Simulation summary

When an O vacancy defect paired with Si at the Y position (VO–SiY) in cubic yttrium sesquioxide (charge -1, on the Y site with 6 O at 2.25 to 2.33 Å, atom: Y with 5 O at 2.14 to 2.38 Å, 2.4 Å from the defect) is calculated with r2SCAN, the net Bader charge on Y in the ground state is 2.12 e and the Bader charge difference Δq of Y (defective minus pristine crystal) is -0.08 e.